Task: estimate the DFT (LDA) result for a slab model of the (11-20) surface of Li2TlAsI6 (about 11 Å thick (on the ordered crystal's own axes), with Br for the outermost I) (remark: doubtful: a label or description may not fit the structure that was computed).
Answer: IP 6.37 eV

Task: estimate the DFT (LDA) result for a slab model of the (100) surface of rubidium nickel antimonide Rb2NiSb2 (about 7 Å thick (on the ordered crystal's own axes), with P for the outermost Sb).
Answer: IP 2.08 eV

Task: estimate the hybrid DFT (HSE06) result for tetragonal potassium nickel fluoride K2NiF4(001) (I4/mmm, No. 139) (6.5 Å film) (remark: not the ground state).
Answer: IP 5.92 eV

Q: What does hybrid DFT (HSE06) give for a neutral Se vacancy (site 3 of 3) in a sheet of HfSnSSe3 (24-atom cell) (remark: doubtful)?
A: The IP is 6.22 eV.

Q: What does AM05 give for the (100) surface of beta-RbCrCl3 (C2/m) (6.0 Å film) (remark: not the ground state)?
A: The IP is 3.24 eV.

Task: estimate the DFT (r2SCAN) result for the (001) surface of Ge2Si (P2/m) (9.7 Å film, hydrogen-capped).
Answer: IP 4.74 eV

Task: estimate the HISS result for trigonal Cs3F2Cl(10-10) (P-3m1, No. 164) (15.2 Å film).
Answer: IP 6.93 eV

Task: estimate the hybrid DFT (HSE06) result for a two-dimensional structure of hafnium tin platinum sulfide HfSnPtS6.
Answer: IP 7.20 eV

Task: estimate the HISS result for a (11-20) film of FrLuS2 (about 8 Å thick (on the ordered crystal's own axes), with K for the outermost Fr).
Answer: IP 5.44 eV

Q: What does PBEsol+D3 give for a sheet of InSb3STe5 (Cm) (1 layer) (remark: doubtful)?
A: The IP is 5.07 eV.

Q: What does HISS give for the (010) surface of MgY2F8 (C2/m) (10.5 Å film)?
A: The IP is 10.78 eV.

Task: estimate the DFT (r2SCAN) result for orthorhombic potassium copper oxide KCuO2(100) (Cmcm, No. 63) (8.9 Å film).
Answer: IP 3.75 eV

Q: What does DFT-PBEsol give for monoclinic lithium manganese fluoride LiMnF4(010) (P21/c, No. 14) (9.3 Å film)?
A: The IP is 6.68 eV.

Task: estimate the vdW-DF3-opt1 result for the (100) surface of MgZn2Se3 (I-4m2) (10.1 Å film).
Answer: IP 5.95 eV

Q: What does hybrid DFT (HSE06) give for the (100) surface of Ca2PtO4 (Pbam) (14.3 Å film)?
A: The IP is 5.20 eV.

Q: What does DFT (r2SCAN) give for hexagonal Zn3SeTe2(10-10) (P63mc, No. 186) (10.9 Å film)?
A: The IP is 5.40 eV.

Task: estimate the DFT-PBEsol result for the (010) surface of Sc4BBr3Cl2 (C2/m) (3.6 Å film).
Answer: IP 3.08 eV

Task: estimate the DFT (r2SCAN) result for tetragonal magnesium silver titanium sulfide MgAg2TiS4(100) (I-4, No. 82) (5.6 Å film).
Answer: IP 6.08 eV

Task: estimate the r2SCAN+D3(BJ) result for a sheet of GaAlSe3 (C2/m) (1 layer).
Answer: IP 6.49 eV

Q: What does DFT (r2SCAN) give for rhombohedral ordered Cd0.5Zn0.5Se(11-20) (R3m, No. 160) (4.1 Å film)?
A: The IP is 6.06 eV.

Q: What does HISS give for the (110) surface of Rb2TeO2F4 (C2/m) (15.6 Å film)?
A: The IP is 7.70 eV.

Task: estimate the DFT (r2SCAN) result for a slab model of the (100) surface of Tl2HSBr (about 12 Å thick (on the ordered crystal's own axes), with K for the outermost Tl).
Answer: IP 4.85 eV

Q: What does DFT (r2SCAN) give for a neutral Pb vacancy (VPb) in a sheet of lead zinc telluride PbZnTe2 (36-atom cell)?
A: The IP is 5.71 eV.

Q: What does sX-LDA give for the (100) surface of Pb6S5Te (C2/m) (10.4 Å film)?
A: The IP is 4.44 eV.